{"compound": "CuCr2F8", "space_group": "P21/c", "method": "r2SCAN+U", "magnetization M [μB/atom]": 0.0}
{"compound": "Rb2Sr(SeO4)2", "space_group": "R-3m", "method": "r²SCAN", "magnetization M [μB/atom]": 0.0}
{"compound": "HgS (mercury sulfide)", "space_group": "P3221", "method": "PBE", "mass density [g/cc]": 6.88, "decomposition energy (negative if stable) [meV/atom]": -161, "E_coh per atom [eV/atom]": 1.77, "measured": "density 8.17 g/cm³ (α (red)); HgS (phase not stated): cohesive energy 398.3 kJ/mol (enthalpy of atomisation at 298 K)"}
{"compound": "Li2MnNi4Ga3", "space_group": "R-3m", "method": "r²SCAN", "maximum local magnetic moment [μB]": 3.66, "saturation magnetization [T]": 0.48, "magnitude of the spin polarisation P at the Fermi energy [%]": 1, "energetic preference for ferromagnetism over the lowest-lying alternative ordering [meV per magnetic atom]": 29.9}
{"compound": "Ca2LaMn2O7", "space_group": "I4mm", "method": "r2SCAN+U", "mass density [g/cc]": 5.11, "decomposition energy (negative if stable) [meV/atom]": 47, "density of states at the Fermi energy [per eV per atom]": 0.08}
{"compound": "MnFe2B2", "space_group": "P4/mbm", "method": "PBE", "magnetization M [μB/atom]": 1.2}
{"compound": "BiMg4AlTe4", "space_group": "R3m", "method": "r²SCAN", "average volume per atom [A^3/atom]": 33}
{"compound": "NaCoIn5", "space_group": "P4/mmm", "method": "r²SCAN", "formation energy per atom [eV/atom]": -0.1}
{"compound": "CaSiB2O6", "space_group": "P1", "method": "PBE", "formation energy per atom [eV/atom]": -2.6}
{"compound": "K4Fe3Cl12", "space_group": "I4/m", "method": "r2SCAN+U+rVV10", "magnetization M [μB/atom]": 0.0}
{"compound": "YPd5Al2", "space_group": "I4/mmm", "method": "r²SCAN", "G [GPa]": 63.8, "Young's modulus (Y) [GPa]": 167}
{"compound": "BaRuO4", "space_group": "I-42m", "method": "r²SCAN", "maximum local magnetic moment [μB]": 0.80, "saturation magnetization [T]": 0.00, "energetic preference for ferromagnetism over the lowest-lying alternative ordering [meV per magnetic atom]": -12}
{"compound": "Li3FePtO5", "space_group": "P21/m", "method": "a learned potential, which relaxed it where DFT didn't", "relaxed volume (MLIP only) [A^3/atom]": 9.18, "formation energy (MLIP relaxation, no DFT) [eV/atom]": -1.671, "MLIP hull distance at the MLIP-optimized geometry [meV/atom]": 49}
{"compound": "K2CdO2", "space_group": "Pbcn", "method": "r2SCAN+rVV10", "G [GPa]": 18, "Young's modulus (Y) [GPa]": 49}
{"compound": "CaPtZn", "space_group": "Pnma", "method": "r²SCAN", "magnetization M [μB/atom]": 0.0}
{"compound": "UPS", "space_group": "Pmma", "method": "r²SCAN", "mass density [g/cc]": 8.22, "decomposition energy (negative if stable) [meV/atom]": -88, "E_coh per atom [eV/atom]": 5.42, "density of states at the Fermi energy [per eV per atom]": 0.51}